We ran DFT (r2SCAN) on kesterite Ag2ZnGeS4 and found that its electronic dielectric constant is 6.48, its frequency of the softest optical mode at the Brillouin-zone center is 31 cm⁻¹, its highest zone-centre phonon wavenumber with the longitudinal-optical (LO) correction is 396 cm⁻¹ and its maximum eigenvalue of the total (electronic + ionic) static dielectric tensor is 9.24.

We ran DFT (r2SCAN) on yttrium beryllium oxide (Y2BeO4) (Pnma, No. 62) and found that its electronic dielectric constant is 3.52, its frequency of the softest optical mode at the Brillouin-zone center is 74 cm⁻¹ and its highest zone-centre phonon wavenumber with the longitudinal-optical (LO) correction is 1093 cm⁻¹.

We ran hybrid DFT (HSE06) on magnesium cadmium selenide (MgCd4Se5) (P3m1, No. 156) and found that its electronic dielectric constant is 5.59, its frequency of the softest optical mode at the Brillouin-zone center is 15 cm⁻¹ and its highest zone-centre phonon wavenumber with the longitudinal-optical (LO) correction is 310 cm⁻¹.

When tantalum niobium oxide (TaNb2O6) (P2_1/c, No. 14) is calculated with hybrid DFT (HSE06), the electronic dielectric constant is 7.14, the frequency of the softest optical mode at the Brillouin-zone center is 97 cm⁻¹ and the highest zone-centre phonon wavenumber with the longitudinal-optical (LO) correction is 832 cm⁻¹.

We ran hybrid DFT (HSE06) on orthorhombic RbBF4 (Pnma, No. 62) and found that its electronic dielectric constant is 1.76, its frequency of the softest optical mode at the Brillouin-zone center is 31 cm⁻¹ and its highest zone-centre phonon wavenumber with the longitudinal-optical (LO) correction is 1188 cm⁻¹.

We ran DFT (r2SCAN) on plagionite (Pb5Sb8S17) and found that its electronic dielectric constant is 10.07.

When magnesium tantalum oxide (MgTa2O6) (Pnma, No. 62) is calculated with hybrid DFT (HSE06), the electronic dielectric constant is 4.26, the frequency of the softest optical mode at the Brillouin-zone center is 26 cm⁻¹ and the highest zone-centre phonon wavenumber with the longitudinal-optical (LO) correction is 989 cm⁻¹.

When Nb2Sb24O41 (P222, No. 16) is calculated with DFT (r2SCAN), the electronic dielectric constant is 5.53, the minimum optical vibrational frequency is -142 cm⁻¹ and the highest zone-centre phonon wavenumber with the longitudinal-optical (LO) correction is 806 cm⁻¹.